Crystal, Symmetry, System, experiment, Theory, Remark, Result
ordered Hf0.5Zr0.5GeO4, I-4, -, -, DFT-PBE, -, lattice constant a 4.911 Å; lattice constant c 10.65 Å; density 7.021 g/cm³; mean distance to the nearest neighbour 1.862 Å; mean distance from Ge to its 4 nearest neighbours 1.805 Å
ordered ZnS0.5Se0.5, Pmc21, -, -, DFT-PBE, -, lattice constant a 3.949 Å; lattice constant b 6.839 Å; lattice constant c 6.476 Å; density 4.591 g/cm³; mean distance to the nearest neighbour 2.393 Å; shortest distance between two atoms 2.363 Å
NbMoAl6, P4/mmm, "substitutional germanium impurity at the aluminum site (next to 8 Al and 4 Mo), site fraction 1/24", -, DFT-PBE, -, lattice constant a 3.839 Å; lattice constant c 8.491 Å; mean distance from the doped site to its 12 nearest neighbours 2.766 Å; change in volume per atom 0.411 %
Ge2BiSb3Te8, Pm, -, -, rev-vdW-DF2, -, lattice constant a 7.461 Å; lattice constant b 4.297 Å; lattice constant c 14.00 Å; density 6.542 g/cm³; mean distance to the nearest neighbour 2.997 Å; β of the conventional cell 100.3 °
merenskyite (PdTe2), -, biaxially strained by +0.8% in the (0001) plane, "unstrained PdTe2 (CdI2 type, P-3m1): a = 4.036, c = 5.128 Å", DFT-PBEsol, -, lattice constant a 4.072 Å; lattice constant c 5.006 Å
alpha-Zn3P2, P42/nmc, "Si substituting for P (site 3 of 3), 1 in 16", -, DFT-PBEsol, -, lattice constant a 7.963 Å; lattice constant c 11.29 Å; mean distance from the doped site to its 6 nearest neighbours 2.423 Å; change in volume per atom 0.035 %
Mg2ZnO3, Immm, -, -, DFT-PBE, -, lattice constant a 3.031 Å; lattice constant b 4.276 Å; lattice constant c 9.076 Å; density 4.574 g/cm³; mean distance to the nearest neighbour 2.125 Å; shortest distance between two atoms 2.120 Å
AgInSTe, R3m, -, -, DFT-PBEsol, -, lattice constant a 3.961 Å; lattice constant c 19.93 Å
In3GaSe2S2, R3m, "As substituting for Se (site 1 of 2), 1 in 8", -, PBE+D3(BJ), -, lattice constant a 3.885 Å; lattice constant c 48.08 Å; mean distance from the doped site to its 3 nearest neighbours 2.618 Å; change in volume per atom -0.800 %
Ga3P2As, P3m1, -, -, DFT-PBEsol, -, lattice constant a 3.896 Å; lattice constant c 9.544 Å; density 4.580 g/cm³; mean distance to the nearest neighbour 2.367 Å; shortest distance between two atoms 2.351 Å
Ba2Sr2MoRuO8, C2, "substitutional yttrium impurity at the strontium site (site 1 of 2), site fraction 1/6", -, DFT-PBE, -, lattice constant a 5.592 Å; lattice constant b 13.19 Å; lattice constant c 5.612 Å; mean distance from the doped site to its 9 nearest neighbours 2.600 Å; change in volume per atom -0.517 %
ScYN2, P4/mmm, -, -, DFT-PBE, -, lattice constant a 3.349 Å; lattice constant c 4.722 Å; density 5.075 g/cm³; mean distance to the nearest neighbour 2.361 Å; shortest distance between two atoms 2.361 Å
Ge11Si4C, Pm, -, -, DFT-PBE, -, lattice constant a 6.806 Å; lattice constant b 3.933 Å; lattice constant c 13.01 Å
ordered Cd0.5Hg0.5S0.5Se0.5, R3m, -, -, DFT (LDA), -, lattice constant a 4.187 Å; lattice constant c 20.47 Å; density 6.796 g/cm³; mean distance to the nearest neighbour 2.530 Å; shortest distance between two atoms 2.497 Å
rutile GeO2, P42/mnm, "substitutional antimony impurity at the germanium site, site fraction 1/8", -, DFT-r2SCAN, -, lattice constant a 4.489 Å; lattice constant c 2.945 Å; mean distance from the doped site to its 6 nearest neighbours 2.015 Å; change in volume per atom 5.847 %
GaAlNP, P3m1, -, -, DFT-PBE, -, lattice constant a 3.544 Å; lattice constant c 5.857 Å; density 3.692 g/cm³; mean distance to the nearest neighbour 2.050 Å; shortest distance between two atoms 1.895 Å
KCu4S3, P4/mmm, -, "a = 3.899, c = 9.262 Å (KCu4S3 type)", DFT-PBEsol, -, lattice constant a 3.805 Å; lattice constant c 9.154 Å
ordered NaMnAs0.5Sb0.5, P4mm, "substitutional tin impurity at the antimony site, site fraction 1/4", -, DFT-PBEsol, not the ground state, lattice constant a 3.935 Å; lattice constant c 7.531 Å; mean distance from the doped site to its 4 nearest neighbours 2.609 Å; change in volume per atom 0.788 %
Rb2SBr3I3, R3m, -, -, DFT-PBEsol, -, lattice constant a 7.643 Å; lattice constant c 18.42 Å
W2C, P-31m, "substitutional boron impurity at the carbon site (site 1 of 2), site fraction 1/9", -, DFT-PBE, -, lattice constant a 5.265 Å; lattice constant c 4.771 Å; mean distance from the doped site to its 6 nearest neighbours 2.139 Å; change in volume per atom 0.508 %
CaCrF4, I4/mcm, "substitutional oxygen impurity at the fluorine site, site fraction 1/16", -, DFT-r2SCAN, -, lattice constant a 5.376 Å; lattice constant c 10.56 Å; mean distance from the doped site to its nearest neighbour 1.900 Å; change in volume per atom -2.316 %
covellite CuS, P63/mmc, -, "a = 3.794, c = 16.332 Å (hP12)", DFT-PBEsol, -, lattice constant a 3.743 Å; lattice constant c 16.18 Å
Ir2PdCuB2, Cc, -, -, DFT-PBE, -, lattice constant a 6.636 Å; lattice constant b 10.08 Å; lattice constant c 5.486 Å
ordered Sn0.2Si0.8C, I-4m2, -, -, DFT-PBEsol, -, lattice constant a 3.174 Å; lattice constant c 22.57 Å